DFT results

3-atom Pt cluster on CH3-terminated Si(111), with one CH3 per top-layer Si atom
functional: r2SCAN+rVV10
remark: this method missed its lab check; reactions weren't searched for, so a lower one may exist
energy of a form that breaks surface bonds, relative to the lowest intact form: -4.90 eV